Simulation summary

Calculations on Ca2LaNbO6 (space group R3, rhombohedral) ((0001) biaxial strain, ε = +1%) with r²SCAN yield a lowest ω_opt(Γ) (< 0 if imaginary) of 131.0 cm⁻¹, a one-third of the trace of the high-frequency dielectric tensor of 4.152, a direction-averaged n(0) of 2.038 and a birefringence (ne − no) of -0.059.

With r²SCAN, we obtain for ZrSi2CGe2 (space group Imm2, orthorhombic) ((100) biaxial strain, ε = -3%) a lowest ω_opt(Γ) (< 0 if imaginary) of 47.64 cm⁻¹.

With vdW-DF-C09, we obtain for I2Br (space group C2, monoclinic) (under uniaxial strain of +1% in the [010] direction) a lowest ω_opt(Γ) (< 0 if imaginary) of 33.93 cm⁻¹.

Calculations on InGaSeTe (space group P3m1, trigonal) ((0001) biaxial strain, ε = -1.5%) with rVV10 yield a lowest ω_opt(Γ) (< 0 if imaginary) of 15.75 cm⁻¹.

Calculations on NaTaAs2 (space group I-42d, tetragonal) with PET-MAD-S 1.6 (machine-learned potential) yield a lowest ω_opt(Γ) (< 0 if imaginary) of 46.74 cm⁻¹.

With MACE-MPA-0 (machine-learned potential), we obtain for MnZn2CoSe4 (space group P-42m, tetragonal) (under uniaxial strain of -0.75% in the [001] direction) (remark: doubtful: it relaxed to a cell whose proportions differ from the given one's by over 8%) a lowest ω_opt(Γ) (< 0 if imaginary) of 56.21 cm⁻¹.

Calculations on CaYAsS (space group R3m, rhombohedral) with PET-OMAD-S (machine-learned potential) yield a lowest ω_opt(Γ) (< 0 if imaginary) of 141.8 cm⁻¹.

With HSEsol, we obtain for Al4N3As (space group Pmm2, orthorhombic) a lowest ω_opt(Γ) (< 0 if imaginary) of 129.6 cm⁻¹.

Calculations on Pt2P3N (space group P21) (-4.5% uniaxial strain along [010], other dimensions held) with PBEsol yield a lowest ω_opt(Γ) (< 0 if imaginary) of 118.5 cm⁻¹.

With r²SCAN+D3(BJ), we obtain for TiSTe (space group P-6m2, hexagonal) a lowest ω_opt(Γ) (< 0 if imaginary) of -87.78 cm⁻¹.

Calculations on α-cristobalite silicon dioxide (space group P41212, tetragonal) ((100) biaxial strain, ε = +1%) with PBEsol yield a lowest ω_opt(Γ) (< 0 if imaginary) of 34.72 cm⁻¹.

Calculations on Ca3AlGa2Si2NbO14 (space group C2, monoclinic) (under uniaxial strain of +1% in the [100] direction) with PBEsol yield a lowest ω_opt(Γ) (< 0 if imaginary) of 52.27 cm⁻¹, a one-third of the trace of the high-frequency dielectric tensor of 3.561 and a direction-averaged n(0) of 1.887.